Computed values

hexagonal Ag$_5$Cu$_2$Al$_7$ (#187), Hg replacing Al (Hg$_{Al}$) (site 4 of 4), dopant: Hg, 3.57% / HSE06 (remark: doubtful: differences from other cells or methods may come from unequal k-meshes, smearings or other settings) / DOS within ~0.4 eV of E$_F$ 0.196 states/eV per atom
triclinic Nb$_5$Mo$_5$Si$_6$ (#1), neutral Si vacancy (V$_{Si}$) (site 4 of 5), 32-atom simulation cell / PBEsol / DOS within ~0.4 eV of E$_F$ 0.616 states/eV per atom
tetragonal BaNiRuGe$_2$ (#119), Mn replacing Ru (Mn$_{Ru}$), 1 of 5 replaced / PBEsol / DOS within ~0.4 eV of E$_F$ 0.467 states/eV per atom
full-Heusler ScNi$_2$In / r²SCAN+SOC / DOS within ~0.4 eV of E$_F$ 0.653 states/eV per atom
ZrCr6P4 (P-6m2) / AM05 / DOS within ~0.4 eV of E$_F$ 1.109 states/eV per atom
A15 trichromium silicide, Sn replacing Si (Sn$_{Si}$), 1 of 8 replaced / r2SCAN / DOS within ~0.4 eV of E$_F$ 0.674 states/eV per atom
Sc4As3S (Cmmm) / rMS-RPBEl / DOS within ~0.4 eV of E$_F$ 0.252 states/eV per atom
tetragonal ordered Sc$_3$In$_{0.5}$Ga$_{0.5}$ (#123), neutral Sc vacancy (V$_{Sc}$) (next to 4 In and 8 Sc), 32-atom simulation cell / HSE06 / DOS within ~0.4 eV of E$_F$ 1.081 states/eV per atom